Computed values

## Si dangling bond (backed by three O) with added O near the interface of SiO2 on Si0.75Ge0.25(001) strained to Si, depth in a-SiO2 = 3.6 Å, relative to interface 2
HSE06 hybrid DFT results
remark: one site in one model; the site was built around H, so may be tight; a lower structure may be missing; the passivant also bonds to other atoms; not checked against measurements
binding energy of O relative to a free O atom (positive if bound), charge state -1 before and after binding: 7.09 eV
energy gain upon attaching an isolated oxygen atom with the electron chemical potential at the VBM of Si0.75Ge0.25: 5.49 eV
E_bind(O) (isolated-atom reference, exothermic positive, EF at midgap of Si0.75Ge0.25): 5.95 eV
oxygen binding energy referenced to the isolated atom in the n-type limit (Fermi energy at the CBM of Si0.75Ge0.25, positive if favorable): 6.41 eV

## rhombohedral lanthanum aluminum oxide, vacancy–Mg defect pair (V_O–Mg_Al), ground-state configuration in each charge state
DD-r2SCAN results
remark: rough, as the host's stress is far from linear; not checked against measurements
relaxation volume in charge state +1 with the Fermi level at the valence band maximum: 4.6 Å3
relaxation volume in charge state +1 with the Fermi level at the conduction band minimum: 3.2 Å3
dE_f/dε_∥ ((001) biaxial strain, tension positive, charge state +1, EF = E_VBM): -84 meV/%
minimum ∂E_form/∂ε over orientations, uniaxial tension along [100] with lateral relaxation, charge state +1, Fermi level at Ev: -33 meV/%
upper limit over orientations of the formation energy vs. tensile strain slope, uniaxial stress along [100], charge +1, Fermi energy at the valence band edge: -11 meV/%

## alpha-quartz SiO2 [P3221], Tc on Si's site, charge -1, spin 2, about C2 symmetry, nucleus: O with 2 Si at 1.60 to 1.61 Å, 3.98 Å from the atom with the most spin, mean of 2 alike
PBEsol on HSE06 geometries results
isotropic part of the ¹⁷O hyperfine tensor: -1.05 MHz
anisotropic ¹⁷O hyperfine coupling constant b (A∥ = a + 2b): -0.25 MHz
¹⁷O nuclear quadrupole coupling e²Qq/h: -5.02 MHz
spin density integrated over the atom's Voronoi cell: 0.004 electrons

## CH2 on the (111) surface of rhodium precovered with 3.0 CH2CHCH2 species per nm², 1.01 nm² of surface per periodic cell
rev-vdW-DF2 results
remark: this method missed its lab check on clean surfaces
formation energy ΔEf with respect to gaseous CH4 and H2: 0.80 eV
change in adsorption energy relative to the clean surface (positive = weaker binding): 0.14 eV

## Al2Ti [Cmmm], randomly placed Ti atoms on Al sites, 6.2 per 100 lattice sites, or 9% of the Al sites, begun with parallel moments, atoms at rest, averaged over directions, two spin channels in parallel
PBEsol + Kubo-Greenwood results
remark: spin mixing could raise it; relaxed without spin
electrical resistivity in the T → 0 limit: 132 micro-ohm cm
residual resistivity per unit defect concentration: 21 μΩ cm per % of sites

## amorphous HfO2 with 6.7 OH per nm², C atom (bonded to 3 H and C; one of 3 alike) of intact adsorbed tBuNH2, coverage 0.84 per nm²
HSE06 ΔSCF on r2SCAN+rVV10 geometries results
remark: its lab check passed, but had no case like this; one small patch, and a learned potential made the glass
BE(C 1s) relative to E_vac of the surface prior to adsorption (single-line experimental calibration): 289.56 eV

## monoclinic zirconium oxide, Y–F defect pair (Y_Zr–F_O), charge +1, spin 1/2, on the O site with 3 Zr at a mean 2.09 Å, about C1 symmetry, nucleus: F with 2 Zr at 2.13 to 2.29 Å and 1 Y at 2.23 Å, part of the defect, 2.82 Å from the atom with the most spin
DD-PBE0 on HSE06 geometries results
Fermi contact hyperfine constant for ¹⁹F: 3.25 MHz
anisotropic hf coupling A_aniso of ¹⁹F (A∥ = A_iso + 2A_aniso): 6.37 MHz
spin density integrated over the atom's Voronoi cell: 0.002 electrons

## B diffusion along the Σ9 (114)[1-10] symmetric tilt grain boundary in bcc W
DFT (PBEsol) results
remark: the same calculation in r2SCAN missed its lab check
activation energy for migration of interstitial B along [1-10]: 2.15 eV
activation energy for migration of interstitial B along [22-1]: 4.35 eV

## V_W in the near-interface region of amorphous HfO2 on a WS2 monolayer, 3.1 Å deep in single-layer WS2 (interface 2), S-coordinated site, CN = 6
HSE06+D3(BJ) results
remark: one site in one model; includes a wider rearrangement of the stack; not converged with the cell's size; a broken-symmetry spin state; this method missed its lab check
effective U for charge state +3: 0.69 eV

## initially clean Cu(110) surface with S at a coverage of 5.6 × 10¹⁴ cm⁻², recoil ejection of S from the surface, outermost surface S, 5-fold coordinated to Cu, kicked straight out along the normal, lateral cell area 0.72 nm², 0 K
RPBE on r2SCAN geometries results
remark: the same calculation in r2SCAN missed its lab check on differences between elements' cohesive energies
unrelaxed removal energy of neutral S (all atoms fixed): 4.27 eV

## F on O's site in amorphous In-Ga-Zn oxide (In:Ga:Zn = 1:1:4), at an O site originally bonded to Ga at 1.82 Å, Zn at 1.90 Å, Zn at 1.94 Å
HISS results
remark: a learned potential made the glass; not checked against measurements; one site in one model
Fermi level, counted upwards from the conduction band minimum, at which the ion takes two electrons and parts into a neutral O vacancy and a distant ion (charge +1): 0.30 eV

## β-gallia, Zr–Fe defect pair (Zr_Ga–Fe_Ga), charge +1, spin 5/2, on the Ga site with 6 O at a mean 2.00 Å and the Ga site with 6 O at a mean 2.00 Å, about C1 symmetry, nucleus: O with 2 Ga at 1.84 Å and 1 Fe at 1.96 Å, 1.96 Å from the atom with the most spin
PBEsol on HSE06 geometries results
isotropic part of the ¹⁷O hyperfine tensor: -16.5 MHz
anisotropic ¹⁷O hyperfine coupling constant b (A∥ = a + 2b): -1.31 MHz
¹⁷O nuclear quadrupole coupling e²Qq/h: 5.49 MHz
spin density integrated over the atom's Voronoi cell: 0.151 electrons

## surface reaction CH3C(CH2)NH2* → CH2C(CH2)NH2* + H* over η2-CuAl(001) (Al/Cu termination, b < c < a setting)
RPBE//rev-vdW-DF2 results
activation energy from the adsorbed reactant: 1.31 eV
ETS relative to the gas-phase reactant: 0.30 eV

## layered hexagonal (held flat) AlN with Zn on 8.33% of the cation sites and Ti on 8.33% of the cation sites, clamped to the wurtzite phase's (0001) plane at +2% biaxial strain, one quasi-random Al40Zn4Ti4N48 cell
r2SCAN meta-GGA results
remark: not checked against measurements
relative energy with respect to the wurtzite film: 229.6 meV per formula unit

## Si(100)-(2×1), with one H on each dimer atom, reaction Si-H* + Al(NMe2)3 → Si-Al(NMe2)2* + HNMe2 (ligand exchange on a hydrogen-ended surface), 1.18 nm² cell
r2SCAN+rVV10 results
ZPE correction to the activation energy relative to the adsorbed state: -0.03 eV
ZPE correction to the TS energy (relative to separated reactants): -0.04 eV
ZPE contribution to the adsorption energy of the intact reactant: -0.01 eV
zero-point energy correction to the reaction energy (separated reactants to separated products): 0.07 eV

## reaction TaH3Cp2(g) + 4 SiH3Cl(g) → TaSi2(s) + 2 CpH(g) + 2 SiH2Cl2(g) + 9/2 H2(g)
RPBE//rev-vdW-DF2 results
remark: this method missed its lab check, putting depositions too far uphill
ΔE_elec of reaction: -0.79 eV
free energy change of the reaction at 200 °C, 1 bar of each gas: -2.85 eV
free energy change of the reaction at 300 °C, 1 bar of each gas: -3.26 eV
free energy change of the reaction at 400 °C, 1 bar of each gas: -3.68 eV

## Si-site vacancy in the interface region of Al2O3 on a 4H-SiC(0001) substrate, Si-face 4H-SiC (0001) with Al2O3, interface 1, site 0.8 Å inside the 4H-SiC bonded to 3 C atoms and 1 O atoms
HISS results
remark: one site in one model; the defect moves or rebonds away from this site; includes a wider rearrangement of the stack; not converged with the cell's size; the same calculation in HSE06 missed its lab check
effective U for charge state -3: 0.20 eV

## interstitially incorporated H close to where the SiO2 film meets the 4H-SiC(1-100) substrate, 5.6 Å into the 4H-SiC from interface 2, bonded to 1 C at charge +1, bonded to 4 Si at charge -1
HSE06 hybrid DFT results
remark: one site in one model; shallow levels aren't counted
stable charge state at the VBM of 4H-SiC: 1 e
equilibrium charge state at EF = EC in 4H-SiC: -1 e

## uncovered (111) face of iridium, Si atom (bonded to O and 3 C) of intact adsorbed SiMe3(OH), adsorbed at an areal density of 0.98/nm²
r2SCAN+rVV10 results
silicon–oxygen bond length: 1.71 Å
Si-C bond length (min): 1.85 Å
longest Si–C bond length: 1.86 Å
perpendicular height above the outermost heavy atom of the adsorbate-free substrate: 3.6 Å

## wurtzite aluminium nitride [P63mc, no. 186], Ti–Hf defect pair (Ti_Al–Hf_Al), charge +1, spin 1/2, about Cs symmetry, nucleus: Al with 4 N at 1.87 to 1.91 Å, 2.96 Å from the atom with the most spin, mean of 2 alike
PBEsol on HSE06 geometries results
remark: the isotropic part lacks core polarization
a_iso(²⁷Al): 3.91 MHz
axial part b of the aluminum-27 hyperfine interaction (A∥ = A_iso + 2b): 0.52 MHz

## gas-phase ion-pair formation e⁻ + SiF3(SMe) → SiF3⁻ + SMe⁺ (rearranged) + e⁻
ωB97M-V//ωB97X-D3(BJ) results
remark: not checked against measurements
thermochemical onset at 0 K: 9.37 eV

## SiHMe3 adsorbed on bare β-Si3N4(0001), coverage 0.67 per nm², reacted: split into SiC2H7 (on N and Si) and CH3 (on Si), 1 Si-C bond opened
ωB97M-V//r2SCAN+rVV10 results
remark: not checked against measurements; the surface is metastable, as it has a lower form; other products may be lower
reactive adsorption energy from the gas (negative if exothermic): -4.43 eV

## zinc-blende InP [F-43m], P on In's site next to P on In's site, charge +2, Cs symmetry, local vibrational mode: the 3rd highest of 12 found about its light atoms
r2SCAN meta-GGA results
remark: the defect has a further local mode, which wasn't calculated; further local modes may be missing; may depend on the cell's size and k-points
kinetic-energy weight of the mode on the defect P less distant from its closest P: 0.51
modal kinetic energy fraction (one P at 2.23 Å from the defect P): 0.10
fraction of the mode's kinetic energy on one P atom 2.28 Å from the defect P (larger fraction of 2 such atoms): 0.10
mode KE fraction on a P neighbor at 2.28 Å from the defect P (lower value of 2 such neighbors): 0.10
modal kinetic energy fraction (one P at 2.25 Å from the defect P): 0.06
kinetic-energy weight of the mode on the defect P more distant from its closest P: 0.04

## alpha-gallium mononitride, P–Mn defect pair (P_N–Mn_Ga), charge +2, spin 1, about C3v symmetry, nucleus: N with 1 Mn at 1.80 Å and 3 Ga at 2.02 to 2.04 Å, 1.8 Å from the atom with the most spin, mean of 3 alike
DD-PBE0 on HSE06 geometries results
¹⁴N isotropic hyperfine coupling constant: -3.15 MHz
dipolar hyperfine coupling T of ¹⁴N (A∥ = A_iso + 2T): -2.07 MHz
¹⁴N nuclear quadrupole coupling constant: 0.66 MHz
spin density integrated over the atom's Voronoi cell: -0.054 electrons

## vacuum-separated Hf0.5Zr0.5O2 (110) slab containing 8 cation layers and constructed from the monoclinic structure (space group P21/c), 1 HF adsorbed on each side of the slab per 38 Å² cell, alternating Hf and Zr cation planes
r2SCAN on r2SCAN+rVV10 geometries results
remark: not checked against measurements; sensitive to the arrangement of H
vacuum-level difference ΔE_vac between the two sides (absolute value): 0.08 eV

## CoSi2 [Fm-3m], He migration by the interstitial mechanism, on the way He takes a site of Co and pushes that atom out, under 1 bar of He, as if the solution stayed dilute and no compound formed
r2SCAN + harmonic transition-state theory results
remark: not checked against measurements; one saddle of the network is mostly a move of host atoms, with an assumed prefactor
base-10 logarithm of the permeability in atoms per meter per second at 100 °C: -45.4
base-10 logarithm of the permeability in atoms per meter per second at 400 °C: -17.9
base-10 logarithm of the permeability in atoms per meter per second at 800 °C: -5.1

## TaB2 (tantalum diboride) [P6/mmm, no. 191], substitutional Si impurity at the B site
r2SCAN meta-GGA results
remark: not checked against measurements; the ideal crystal is unstable in this method
Si impurity formation energy, referenced to bulk Si and bulk B: 3.70 eV

## dissociative electron attachment to TeHN(SiMe3)2 in the gas phase yielding neutral TeH and the N(SiMe3)2⁻ anion, hmds: bis(trimethylsilyl)amido
r2SCAN-D4//ωB97X-D3(BJ) results
remark: not checked against measurements
thermochemical onset at 0 K: -0.39 eV

## ZrO2 (polar orthorhombic, No. 29) doped with Mg and W on 3.12% and 3.12% of the cation sites respectively, stress-free boundary conditions, one quasirandom Zr30MgWO64 simulation cell, whole-cell polarization switching that swaps polar and spacer layers
r2SCAN+rVV10 results
remark: this method missed its lab check; another path to the same state is lower; real films switch at far lower fields
intrinsic coercive field from the maximum slope of the switching path, forward: 12.3 MV/cm
intrinsic coercive field from max. dE/dP along the path, backward switching: 12.4 MV/cm

## gas-phase dissociation Ti(NMe2)3(O2CH)⁻ → Ti(NMe2)3⁻ + O2CH
ωB97M-V//ωB97X-D3(BJ) results
remark: not checked against measurements; a ground state's spin is unsure
ΔE of dissociation at 0 K: 5.85 eV

## reaction ScI3(gas) + 5/2 SiH3Cl(gas) ⟶ ScSi(solid) + 3/2 SiI2(gas) + 5/2 H2(gas) + 5/2 HCl(gas)
rev-vdW-DF2 results
remark: this method missed its lab check, putting depositions too far uphill
ΔE_elec of reaction: 3.84 eV
free energy change of the reaction at 200 °C, 1 bar of each gas: 2.06 eV
free energy change of the reaction at 300 °C, 1 bar of each gas: 1.73 eV
free energy change of the reaction at 400 °C, 1 bar of each gas: 1.38 eV

## Ti2N (dititanium nitride) [P42/mnm, no. 136], vacancy-mediated migration of In, Ti sublattice, paired with V_Ti, rich limits at the elemental references or the onset of spontaneous vacancy formation, other compounds not considered
optB86b-vdW on r2SCAN geometries results
remark: the same calculation in r2SCAN missed its lab check; diffusion in real samples may be far faster
diffusion activation energy at the equilibrium vacancy concentration under Ti-rich conditions: 5.10 eV
diffusion activation energy at the equilibrium vacancy concentration under N-rich conditions: 2.93 eV